Computed values

| formula | space group | system | method | calculated smallest direct gap [eV] |
|---|---|---|---|---|
| AgAl₅Se₈ | F4̄3m, No. 216 | (001) biaxial strain, ε∥ = -4.5%, ε⊥ = 0 | HSE06@PBE | 1.690 |